{"formula": "orthorhombic HfCaO3", "xc": "G0W0 from r2SCAN", "calculated difference between the direct and fundamental G0W0 band gaps without excitonic effects [eV]": 0.00}
{"formula": "monoclinic Ta3HfCu3O12", "sg": "P2/c", "xc": "r²SCAN", "heat of formation [eV per atom]": -2.49}
{"formula": "Ag8NbP7N16", "sg": "C2", "xc": "HSE06", "total magnetic moment per atom [μ_B/atom]": 0.00}
{"formula": "rhombohedral Sr3B2O6", "sg": "R-3c", "xc": "HSE06", "calculated minimum direct energy gap [eV]": 6.31}